## 3C-silicon carbide (space group F$\bar{4}$3m), Sr-on-Si substitution, charge +2, 2 unpaired electrons
r2SCAN results
Sr–C interatomic distance (4 closest C neighbours): 2.34 Å
Sr–C bond-stretching stiffness for each of the 4 C atoms closest to Sr: 7.4 eV/Å²